DFT results

r²SCAN+rVV10 run on free-standing (011) slab of polar orthorhombic (Pca21) Hf0.5Zr0.5O2 with 8 cation layers, polar axis c, Hf and Zr in alternate planes, 1×2 cell, with 1 × (F⁻ added on the positive face and O replaced by F on the negative face) per 75 Å² cell (remark: not checked against measurements) finished: average net cation charge from Bader analysis in cation layer 1, counted from the face with positive bound charge = 2.63 e, average net cation charge from Bader analysis in cation layer 2, counted from the face with positive bound charge = 2.65 e, average net cation charge from Bader analysis in cation layer 3, counted from the face with positive bound charge = 2.66 e, average net cation charge from Bader analysis in cation layer 4, counted from the face with positive bound charge = 2.67 e, average net cation charge from Bader analysis in cation layer 5, counted from the face with positive bound charge = 2.67 e, average net cation charge from Bader analysis in cation layer 6, counted from the face with positive bound charge = 2.67 e
r²SCAN+rVV10 run on free-standing (010) slab of polar orthorhombic (Pca21) HfO2 with 6 cation layers, polar axis c, with 1 × (O replaced by 2 F) on each face per 26 Å² cell (remark: not checked against measurements) finished: mean cation Bader charge QB in cation layer 1 from the surface, averaged over the upper and lower faces = 2.65 e, mean cation Bader charge QB in cation layer 2 from the surface, averaged over the upper and lower faces = 2.65 e, mean cation Bader charge QB in cation layer 3 from the surface, averaged over the upper and lower faces = 2.66 e
r²SCAN+rVV10 run on isolated slab with 5 metal-atom layers built from bulk antipolar Pbca ZrO2 in the (211) orientation, indexed on a 10.1 × 5.3 × 5.1 Å cell, at +3% biaxial strain, bare (remark: not checked against measurements) finished: mean cation Bader charge QB in cation layer 1 from the surface, averaged over the upper and lower faces = 2.63 e, mean cation Bader charge QB in cation layer 2 from the surface, averaged over the upper and lower faces = 2.67 e, mean cation Bader charge QB in cation layer 3 from the surface, averaged over the upper and lower faces = 2.68 e